Calculations on MnCoAl (P4/nmm, no. 129) with HSE06 hybrid DFT yield a calculated E<sub>gap</sub> of 0.00 eV.
With SG4, we obtain for K<sub>2</sub>CdSiS<sub>4</sub> (C2, no. 5) (remark: doubtful: it includes the strain energy of another functional's geometry) a formation energy from the elements of -0.92 eV per atom.
Calculations on ordered Hf<sub>0.5</sub>Zr<sub>1.5</sub>SnN (P3m1, no. 156) with DFT (PBEsol) (remark: without LO-TO splitting) yield a maximum zone-center phonon frequency (no LO-TO splitting) of 527 cm-1.
Calculations on TaNb2V2 (Cm) with r2SCAN meta-GGA yield an electronic DOS in a window of about ±0.4 eV centered on the Fermi energy of 1.437 states/eV per atom, a highest zone-center phonon frequency of the computed cell of 211.8 cm-1 and a TaNb<sub>4</sub>–TaV<sub>4</sub> mixing energy (I4/m endmembers as reference) of 45.69 meV atom⁻¹.
With BLYP, we obtain for Al3InAs4 (P-43m) (remark: doubtful) an ε(0) of 14.1.
Calculations on BaAgSi<sub>2</sub>P<sub>3</sub> (P2<sub>1</sub>/m, no. 11) with HSE06 hybrid DFT yield a calculated E<sub>gap</sub> of 1.54 eV.
Calculations on Y2Ir2Cu (Immm) with HSE06 hybrid DFT yield an electronic DOS in a window of about ±0.2 eV centered on the Fermi energy of 0.415 states/eV per atom, a polycrystalline shear modulus in the Voigt-Reuss-Hill approximation of 39.48 GPa, a VRH Young's modulus of 107.2 GPa, a ν<sub>H</sub> of 0.358, a polycrystalline longitudinal elastic wave velocity v<sub>l</sub> of 4.093 km/s and a v<sub>t</sub> (polycrystal) of 1.926 km/s.
Calculations on half-Heusler ZrPtSn (+3% axial strain along [001] at fixed cross-section) with HSE06 hybrid DFT yield a calculated minimum direct energy gap of 2.058 eV, a ΔE vs. the undeformed cell of 13.04 meV atom⁻¹ and a uniaxial stress (+ tensile, − compressive) of 6.439 GPa.
Calculations on Mo<sub>2</sub>Ru<sub>3</sub>Ni (P-6m2, no. 187) (under +6.75% shear between [11-20] and [1-100]) with r2SCAN meta-GGA yield an electronic DOS in a window of about ±0.2 eV centered on the Fermi energy of 1.008 states/eV per atom, an electron spin polarization in an energy window around E<sub>F</sub> of -14.38 % and a maximum atom-resolved spin moment of 0.635 μB.
Calculations on A15 Nb<sub>3</sub>Sn (Pm-3n, no. 223) (+1.6% [001] uniaxial strain) with DFT (PBEsol) yield an electronic DOS in a window of about ±0.2 eV centered on the Fermi energy of 1.294 states/eV per atom, a ΔE vs. the undeformed cell of -0.581 meV atom⁻¹ and a uniaxial stress (+ tensile, − compressive) of 1.696 GPa.
With HSE06+D3, we obtain for YSeI (Pmmn, no. 59) ((001) plane strained biaxially by -3%, remaining dimensions unchanged) a mean distance to the closest neighbouring atom of 2.836 Å, a smallest first-neighbour distance of iodine of 3.001 Å and a largest I–ligand distance in the first coordination shell of 3.001 Å.
Calculations on BaRuAs (P4/nmm, no. 129) (+1% biaxial strain parallel to (001)) with r2SCAN meta-GGA yield a cell length a of 4.241 Å, a unit-cell edge length c of 9.862 Å, a D<sub>calc</sub> of 5.867 g/cm^3, a mean distance to the closest neighbouring atom of 2.760 Å, a smallest first-neighbour distance of ruthenium of 2.448 Å and a largest Ru–ligand distance in the first coordination shell of 2.448 Å.